InGa₂AlAs₄ [Pmm2] / DFT (PBEsol) (remark: without LO-TO splitting) / maximum zone-center phonon frequency (no LO-TO splitting) 364 cm⁻¹
β-barium fluorozirconate / DFT (PBEsol) (remark: without LO-TO splitting) / maximum zone-center phonon frequency (no LO-TO splitting) 549 cm⁻¹
orthorhombic Cu₃AsS₄, (100) plane strained biaxially by +1% / MACE-MPA-0 (machine-learned potential) (remark: without LO-TO splitting) / maximum zone-center phonon frequency (no LO-TO splitting) 291 cm⁻¹
Ga3Al2P2Sb3 [R3m], +1% biaxial strain in the (0001) plane, other dimensions held / PET-OMAD-S (machine-learned potential) (remark: without LO-TO splitting) / maximum zone-center phonon frequency (no LO-TO splitting) 359 cm⁻¹
Ti₅Ru₃ [P4/mmm] / hybrid DFT (HSE06) (remark: without LO-TO splitting) / maximum zone-center phonon frequency (no LO-TO splitting) 362 cm⁻¹
InAl₃AsSb₃ [R3m] / DFT (PBEsol) (remark: without LO-TO splitting) / maximum zone-center phonon frequency (no LO-TO splitting) 347 cm⁻¹
BaScLiSSe₂ [Cmcm], (100) plane strained biaxially by +2% / DFT (r2SCAN) (remark: without LO-TO splitting) / maximum zone-center phonon frequency (no LO-TO splitting) 431 cm⁻¹
aluminium orthovanadate [P2/c] / PET-OMat-S (machine-learned potential) (remark: without LO-TO splitting) / maximum zone-center phonon frequency (no LO-TO splitting) 812 cm⁻¹